Simulation summary

1. Sn3Pb2O8 (C2/m): revTPSS CBM effective mass 0.37 m_0
2. Bi2RaO6 (P-31m): r²SCAN CBM effective mass 0.41 m_0
3. CeNF (R-3m), +1.8% shear deformation between [1-100] and [0001]: HSE (remark: doubtful) CBM effective mass 4.65 m_0
4. C10H10FeN4O10 (P-1): rVV10 CBM effective mass 5.16 m_0
5. AlGa2B2N5 (Imm2): TM (remark: doubtful) CBM effective mass 0.44 m_0
6. C12H14N4O6Zn (P-1), at 2 GPa: r²SCAN+D3(BJ) CBM effective mass 1.57 m_0
7. In4PAs2Sb (I-4): mTASK CBM effective mass 0.04 m_0
8. ZnCs2Si (Cmcm), (001) in-plane biaxial strain of -2%: GGA-PBEsol (remark: doubtful) CBM effective mass 0.57 m_0
9. Al2SSe2 (P-3m1): TM CBM effective mass 0.33 m_0
10. SrSe4 (C2/c): GGA-PBEsol CBM effective mass 0.25 m_0
11. MgPb4SSe4 (I4/m): HSE CBM effective mass 0.21 m_0
12. CuAuPb2S2F2 (P-4m2): LAK CBM effective mass 0.77 m_0
13. GeSc2S4 (I-4m2): optB88-vdW CBM effective mass 0.48 m_0
14. Na5HCl4 (I4/mmm): GGA-PBEsol CBM effective mass 0.41 m_0
15. La4SeS3O4 (Cm), at 4 GPa: r²SCAN CBM effective mass 0.55 m_0
16. SnHfO4 (P4/nmm): GGA-PBEsol CBM effective mass 0.23 m_0
17. CTe2 (Pbcn), +2.4% biaxial strain in the (001) plane, other dimensions held: HSE06+D3 (remark: doubtful) CBM effective mass 0.82 m_0
18. NaLa2O3H (Immm): r²SCAN+rVV10 CBM effective mass 0.86 m_0
19. C18H10Cl2O2S2 (P-1), at 1 GPa: TASK (remark: doubtful) CBM effective mass 5.49 m_0
20. C10H6Cl2N2S2 (P-1): SCAN+rVV10 CBM effective mass 0.94 m_0
21. R-Nb2O5: AM05 CBM effective mass 0.60 m_0; vs experiment: Nb2O5 (phase not stated): electron mass 3 m_e (density-of-states)
22. ULi3O4 (P2/c): r²SCAN (remark: doubtful) CBM effective mass 6.34 m_0
23. Cu4P3S4 (P-1), in the unit cell of Cu4P3Se4: GGA-PBEsol CBM effective mass 0.51 m_0
24. Cd3BeMg2S6 (P3m1): r²SCAN CBM effective mass 0.26 m_0